RPBE on r²SCAN geometries run on N1 Zr1 (Fm-3m, No. 225), niobium incorporated on the zirconium sublattice (Nb_Zr), rich limits set by the pure elements or spontaneous vacancies, ignoring other compounds (remark: not checked against measurements) finished: Nb impurity formation energy in the Zr-rich limit, referenced to bulk Nb = 1.04 eV, Nb impurity formation energy in the N-rich limit, referenced to bulk Nb = -0.93 eV
r²SCAN+rVV10 run on Ge(111):H with one H on every top-layer Ge atom, after uptake of 1.6 HF per nm², 1.25 nm² cell (remark: a rebuilt layer, which a real surface needn't reach) finished: average Bader charge, before surface modification, on surface Ge atoms that receive 1 added F = 0.00 e, final-state mean Bader charge of surface germanium bonded to 1 added F = 0.59 e, average initial length of the Ge–Ge back bonds left unbroken by the modification, for surface Ge atoms that bond to 1 added F = 2.438 Å, avg. Ge-Ge back bond length, modified surface, intact bonds, surface Ge with 1 added F = 2.466 Å
r2SCAN meta-GGA run on 4H-SiC, vacancy–oxygen defect pair (Va_C–O_C), on the hexagonal site of C and the quasi-cubic site of C, net spin 0 μB at charge 0 and 1 μB at charge -1, in a metastable form at charge 0 (remark: such barriers missed their lab check, and real ones can be far lower) finished: classical barrier to electron trapping by the defect in charge state 0, from configuration-coordinate curves = 0.04 eV, Marcus electron-capture barrier, q = 0 = 0.04 eV
rev-vdW-DF2 + harmonic transition-state theory run on outward diffusion of S at the Si-terminated hexagonal MoSi2(10-11) surface, 1.4 S atoms/nm², from its most stable site up to 2.15 Å deep to that on the surface (remark: not checked against measurements; a host atom moved far off its site; metastable, as a structure with a displaced host atom lies over 1 eV lower; a lower minimum on the inner side makes the barrier from there higher; the saddle leads to a state with a displaced host atom) finished: log₁₀[k(200 °C)/s⁻¹] = 12.3, log₁₀[k(300 °C)/s⁻¹] = 12.4, log₁₀[k(400 °C)/s⁻¹] = 12.5
PBE0-D3(BJ) on r²SCAN+rVV10 geometries run on non-crystalline Hf2Si2O5N2, reaction Si-O + NH3 → Si-NH2 + H-O of one molecule with one Si-O bond, mean over 3 typical bonds (remark: the same calculation in r2SCAN+rVV10 missed its lab check on reaction energies; a learned potential made the glass; the search is unsure in glasses with a metal; at some sites it includes a lasting rearrangement of the glass) finished: net reaction energy E_rxn (reference: molecule in vacuum and empty glass matrix, negative values favorable) = 0.76 eV
r²SCAN on HSE06 geometries run on wurtzite AlN, scandium–lithium defect pair (Sc_Al–Li_Al), charge 0, spin 1, about Cs symmetry, nucleus: Sc with 5 N at 2.02 to 2.88 Å, part of the defect, 4.42 Å from the atom with the most spin finished: spin density integrated over the atom's Voronoi cell = 0.011 electrons
r²SCAN+rVV10 run on β-Si3N4(10-10) (4.5 NH2/nm², 4.5 NH/nm²), O atom (bonded to N of the surface) of reacted O2 (split into O (on Si) and H2NO (with NH2 from the slab, with no bond to the surface)), coverage 0.76 per nm² (remark: other products may be lower) finished: O(adsorbate)-N(surface) bond distance = 1.24 Å, vertical distance above the highest heavy atom of the adsorbate-free surface = 0.5 Å
B3LYP-D4/C-PCM run on second transition state in the aqueous cleavage of the Si-Si bond of Si(SiH3)2F-SiH3 (a cluster model of silicon) by HF with H3O⁺, 3 further explicit waters, etchant at 1 mol/L, its parts already together, associative path; at this point: Si-Si breaks and 3 H transfers finished: distance between the central Si and the leaving Si = 3.942 Å, imag. freq. (abs. value) = 80 1/cm
r²SCAN+rVV10 run on Si(100)(2×1) with two H atoms per dimer (one on each Si), etch step (*Si)2(*SiH)SiH + F2(g) → (*Si)(*SiH)SiHF + *SiF (F2 breaking the Si-Si back bond; doped with P; P in place of a subsurface Si, two bonds from the site), 1.18 nm² cell (remark: not checked against measurements; a state is metallic, and so sensitive to the k-mesh; for very heavy doping, and the dopant's effect is uncertain by about 0.1 eV) finished: product energy relative to the separated reactants = -6.86 eV
r²SCAN+rVV10 run on single Co adatom on one layer of pseudomorphic Re on Ru(0001) (remark: the added element's arrangement is assumed) finished: shortest interatomic distance to Re at the equilibrium adsorption site (lowest in energy) = 2.45 Å, zad − z_top(clean) at the lowest-energy site = 1.88 Å, Bader charge in the most favourable adsorption site = 0.12 e, adatom local spin magnetic moment, magnitude, by Hirshfeld analysis at the energetically most favourable site = 2.07 μ_B, energy in the hcp hollow less that in the fcc hollow = -0.163 eV
HSE06 hybrid DFT run on O vacancy near the interface of HfO2/SiO2 on the (001) surface of Si, 0.1 Å into the amorphous SiO2 from interface 3, the second interface of SiO2 with HfO2, at a site bonded to 3 Hf (remark: one site in one model) finished: total spin magnetization in charge state 0 = 0.00 μ_B, shortest distance between Hf atoms on opposite sides of the vacancy, charge state 0 = 3.06 Å
rev-vdW-DF2 run on hydroxylated (101) face of α-cristobalite SiO2 with 4.9 OH nm⁻² present as single silanols, band of the Si-O stretch of O bonded to Hf and Si (mixed with the Hf-O stretch of O bonded to Hf and Si; one mode per cell) at the reacting site before the step O-HfCl3* + MeNH2 → O-HfCl2(NHMe)* + HCl (earlier: HfCl4 binds at O-H and loses Cl as HCl), 1.6 nm² cell (remark: not checked against measurements) finished: infrared intensity per cell for polarization perpendicular to the surface = 370 km/mol
r2SCAN meta-GGA run on amorphous Ga-Zn oxide (Ga:Zn = 1:2), Ga atom (with a share of the trapped electrons; neighbours O at 1.86, 1.89 and 1.94 Å; nearest metal Ga at 2.47 Å; 3.79 Å from the defect) at interstitial H (charge -1; as a hydroxyl; nearest metals Zn at 2.4 Å, Zn at 2.5 Å, Ga at 2.6 Å, Zn at 2.7 Å and Ga at 3.2 Å) (remark: a learned potential made the glass; the structure isn't a minimum in HSE06; metals trap two of the electrons, and in HSE06 such forms are almost never as stable as charge +1; includes a lasting rearrangement of the glass) finished: excess s-electron population in the atomic sphere over that of the same atom in the absence of the defect = 0.09
optB88-vdW//rev-vdW-DF2 run on NH3(ads) → NH2(ads) + H(ads) on Ir(111) with 1.9 nm⁻² of preadsorbed hexafluoroacetylacetonate, 1.61 nm² cell, hfac: hexafluoroacetylacetonate (remark: the same calculation in rev-vdW-DF2 missed its lab check on clean surfaces' barriers) finished: barrier height from the adsorbed reactant to the transition state = 1.61 eV
DFT-LDA run on polar orthorhombic (Pca21) ZrO2 with Er on 6.25% of the cation sites and compensating vacancies on 1.56% of the O sites, (001) film at +2% biaxial strain, one quasi-random Zr30Er2O63 cell, uniform polarization reversal with the polar and spacer layers swapping roles (remark: not checked against measurements) finished: energy offset of the reversed-polarization state from the starting state, without dopant migration = 10.5 meV per formula unit, spontaneous polarisation along c, taken as half the switched charge = 45.4 μC/cm2
r2SCAN meta-GGA run on planar-constrained hexagonal h-AlN with 37.5% of the cations replaced by Mg and 12.5% by Mo, stress-free, one quasi-random Al24Mg18Mo6N48 cell (remark: not checked against measurements) finished: a-axis length = 3.413 Å, unit-cell dimension along the c axis = 4.298 Å
DFT (PBEsol) run on wurtzite GaN with Lu on 33.3% of the cation sites, (0001) film at +2% biaxial strain, one quasi-random Ga32Lu16N48 cell, single domain (remark: the same calculation in r2SCAN+rVV10 missed its lab check) finished: piezoelectric charge constant d33,f of a clamped film, perpendicular to the film plane = 12.58 pm/V
DD-PBE0 on HSE06 geometries run on rutile SnO2 (P42/mnm), In on Sn's site next to N on O's site, charge +3, spin 1/2, about C1 symmetry, nucleus: Sn with 6 O at 2.02 to 2.24 Å, 3.1 Å from the atom with the most spin finished: spin density integrated over the atom's Voronoi cell = 0.008 electrons
r2SCAN meta-GGA run on polar orthorhombic HfO2 (Pca2_1, No. 29), carbon incorporated on the oxygen sublattice (C_O), charge +3, at a 4-fold site of O, C1 symmetry, atom: the defect's C, with 2 O and 3 Hf as neighbours finished: largest wavenumber from the one-atom partial Hessian (rest of the lattice frozen) = 866 1/cm, second-highest vibrational wavenumber from the single-atom partial Hessian (all other atoms frozen) = 815 1/cm, lowest vibrational wavenumber from the single-atom partial Hessian (all other atoms frozen) = 502 1/cm
rev-vdW-DF2 run on Rh(100) with adsorbed CHCHCCHCHCHCC finished: net charge of the adsorbed species by Bader analysis = -0.88 e, work function shift on adsorption at 1 adsorbate per 1.16 nm² = -0.73 eV, highest harmonic vibrational frequency of the adsorbate = 3044 1/cm
PBE0-D3(BJ)//ωB97X-D3(BJ) run on protolytic elimination of H2 from SiH2I2 + CH3CH(CH3)OH to form SiHI2OCH(CH3)2 in the gas phase (remark: the same calculation in ωB97M-V missed its lab check on activation energies) finished: ΔH‡(298 K) relative to separated reactants on the singlet surface = 96.2 kJ mol⁻¹
r²SCAN with HSE06 band edges run on bixbyite Sc2O3, calcium incorporated on the scandium sublattice (Ca_Sc), on the 8a site with 6 O neighbours at a mean 2.12 Å (remark: this method missed its lab check) finished: highest stable defect charge state = 1 e, lowest stable defect charge state = -1 e
r2SCAN meta-GGA run on Ti substituting for Si at the (111) twin boundary in MnP-type NiSi, one solute atom per 1.14 nm² (remark: not checked against measurements) finished: solute segregation energy to the energetically preferred site from a substitutional site in bulk NiSi (negative if bound) = -0.43 eV
r2SCAN meta-GGA run on amorphous In-Ga oxide (In:Ga = 2:1), O atom (bonded to 3 In and 1 Ga; 3.35 Å from the defect) at interstitial H (charge -1; as a hydroxyl; nearest metals In at 2.1 Å, In at 2.4 Å, In at 2.4 Å, In at 2.7 Å and In at 2.8 Å) (remark: not checked against measurements; a learned potential made the glass; the structure isn't a minimum in HSE06; it may ionize in a larger cell; metals trap two of the electrons, and in HSE06 such forms are almost never as stable as charge +1; without the cell's charged background, about 0.2 eV higher per unit of positive charge; with the core hole its sign may differ) finished: initial-state oxygen 1s core-electron binding energy minus its mean value in the film without defects = 0.45 eV, O 1s binding energy shift without final-state effects, relative to the same atom in the absence of the defect = -0.09 eV